{"formula": "MoP6", "sg": "Cmmm", "xc": "r2SCAN meta-GGA", "density [g/cm³]": 3.70, "cohesive energy [eV/atom]": 3.94, "states at Fermi level [per eV per atom]": 0.03}
{"formula": "CsNaSc2S4", "sg": "R-3m", "xc": "r2SCAN+rVV10", "density [g/cm³]": 3.42, "cohesive energy [eV/atom]": 4.83}